Within HSE, BeZn₄SeTe₄ [Imm2] (-1.5% biaxial strain in the (001) plane) is found to have a computed band-gap energy of 2.29 eV.

CdSnSiO₅ [C2/c] was studied in AK13, where its computed band-gap energy equals 3.77 eV.

TaTiRh4Al6 [I4/mmm] was studied in HSE, where its computed band-gap energy equals 0.00 eV.

When unstrained MnTe (hexagonal, P63/mmc) is measured, the optical gap is 1.35 eV (80 K, optical absorption). Within LMBJ, MnTe (manganese(II) telluride) [Cmc2₁] (+1.6% uniaxial strain along [100]) is found to have a computed band-gap energy of 1.72 eV.

Y₂H₂SeS₃ [Pm] (+0.75% uniaxial strain along [010]) was studied in r²SCAN, where its computed band-gap energy equals 2.38 eV.

Within LDA+U, Na₂LiFe₃O₆ [C2/m] is found to have a computed band-gap energy of 1.35 eV.

Within rVV10+SOC, Re₃S₃Se₂Te [P3m1] is found to have a computed band-gap energy of 0.00 eV.

Ga₇Sb₅As₂ [R3m] was studied in PBE0+SOC, where its computed band-gap energy equals 0.52 eV.

Within PBE0, Sn2PbSiO8 [Imm2] is found to have a computed band-gap energy of 2.91 eV.

Within WC, Ba₂SeH₂ [I4/mmm] (+0.5% biaxial strain in the (100) plane) is found to have a computed band-gap energy of 1.93 eV.

In experiments on LiNbO3 (R3c) at ambient pressure, the optical gap is 3.8 eV (single crystal, approximate, absorption edge at 330 nm). trigonal LN (at 6 GPa) was studied in HSE, where its computed band-gap energy equals 5.17 eV.

Within revM11, Sr₂CdSb₂ [Cmc2₁] (-0.5% uniaxial strain along [001]) is found to have a computed band-gap energy of 5.15 eV.

Within HSE, VSe [P-6m2] is found to have a computed band-gap energy of 0.00 eV.

TlSbBr₆ [C2/m] was studied in HISS, where its computed band-gap energy equals 1.94 eV.

LaPd2 [Fd-3m] was studied in HSE, where its computed band-gap energy equals 0.00 eV.

Within HSE, Zn₃InAlSe₆ [R3] is found to have a computed band-gap energy of 2.34 eV.

MgZn₄SeTe₄ [R3m] was studied in r²SCAN+D4, where its computed band-gap energy equals 1.28 eV.

GeSi₃ [Pmmn] (+3% biaxial strain in the (001) plane) was studied in LDA (VWN) (remark: doubtful: the gap is so narrow that the bands may be crossed or inverted), where its computed band-gap energy equals 0.05 eV.

Al5As4Sb [Imm2] was studied in r²SCAN+D3(BJ)-ATM, where its computed band-gap energy equals 1.21 eV.

Within HISS, Rb₂Li₂PtO₄ [C2/m] (on the lattice of K2Li2PtO4) is found to have a computed band-gap energy of 3.91 eV.

Ta₂W₂O₁₁ [R3̄m] was studied in TASK, where its computed band-gap energy equals 3.94 eV.

NaCdPO₄ (sodium cadmium phosphate) [I4̄] was studied in HSE, where its computed band-gap energy equals 4.92 eV.

BaCa₄Te₅ [C2/m] was studied in HSE, where its computed band-gap energy equals 2.15 eV.

Mg₅S₃Se₂ [Cm] (+2.4% biaxial strain in the (001) plane, other dimensions held) was studied in DD-PBE0, where its computed band-gap energy equals 4.36 eV.